At the HISS level, LaTi2Zn4 (space group I4/mmm) shows a calculated Eg of 0.00 eV.

At the r²SCAN level, Hf2B (space group R3m) shows a lowest q = 0 optical phonon frequency ν_opt (minus sign if imaginary) of 43.54 1/cm.